crystal	symmetry	case	method	calculated band gap [eV]
Li4IrAuIn2	P-6m2	on the lattice of Mg4IrAuIn2	r²SCAN	0.0